First-principles data

C2Sb3Sc6 (I4/mmm) by DFT (r2SCAN) => mean imaginary part of the interband dielectric function from 800 to 2500 nm 13
Al3CoMg3Si2 (P-62m) by DFT (r2SCAN) => mean imaginary part of the interband dielectric function from 800 to 2500 nm 11
SrNb7O9 (P4/mmm) by DFT (r2SCAN) => mean imaginary part of the interband dielectric function from 800 to 2500 nm 18
CaPtGeSi2 (I4mm) by DFT (r2SCAN) => mean imaginary part of the interband dielectric function from 800 to 2500 nm 41
LaRu2Ta2 (I4/mmm) by DFT (r2SCAN) => mean imaginary part of the interband dielectric function from 800 to 2500 nm 29
SrIn2Bi2 (Cmcm) by r²SCAN+rVV10 => mean imaginary part of the interband dielectric function from 800 to 2500 nm 39
CuSi3Sr2Zn4 (P-4m2) by DFT (r2SCAN) => mean imaginary part of the interband dielectric function from 800 to 2500 nm 18
Ag2Au5Al2 (C2/m) by DFT (r2SCAN) => mean imaginary part of the interband dielectric function from 800 to 2500 nm 47
PtRh3Se8 (C2/m) by r²SCAN+rVV10 => mean imaginary part of the interband dielectric function from 800 to 2500 nm 26
TaRu6Ga5 (Cmmm) by DFT (r2SCAN) => mean imaginary part of the interband dielectric function from 800 to 2500 nm 19
CV3 (Cmcm) by DFT (r2SCAN) => mean imaginary part of the interband dielectric function from 800 to 2500 nm 40
As2Bi2Ca3Pd4 (P-3m1) by DFT (r2SCAN) => mean imaginary part of the interband dielectric function from 800 to 2500 nm 19
AuMg2Zn (P4/mmm) by DFT (r2SCAN) => mean imaginary part of the interband dielectric function from 800 to 2500 nm 54
Ge2IrZr (Immm) by DFT (r2SCAN) => mean imaginary part of the interband dielectric function from 800 to 2500 nm 23
AuNi2Pt (Pmmm) by DFT (r2SCAN) => mean imaginary part of the interband dielectric function from 800 to 2500 nm 48
BaIr (P63/mmc) by r²SCAN+rVV10 => mean imaginary part of the interband dielectric function from 800 to 2500 nm 13